Task: estimate the r²SCAN result for PbZrTiSnO6 [R3m].
Answer: calculated energy band gap 2.46 eV

Task: estimate the HSE06 result for Cs2NaInAs2 [Ibam].
Answer: calculated energy band gap 1.55 eV

Q: What does HSE06 give for Zn2GeSiAs4 [I-42m]?
A: The calculated energy band gap is 0.47 eV.

Task: estimate the HSE06 result for (SOF3)(BF4) [P3m1].
Answer: calculated energy band gap 6.19 eV